DFT results

Calculations on Ca2MgAg4Al3 (P-4m2) with DFT-r2SCAN yield a mean density of states in a window of roughly ±0.4 eV centred on EF of 0.482 states/eV per atom.
Calculations on the neutral V_Sn defect in ZrPdSn (P63/mmc, hexagonal) (36 atoms/cell) with DFT-r2SCAN yield a mean density of states in a window of roughly ±0.4 eV centred on EF of 0.488 states/eV per atom.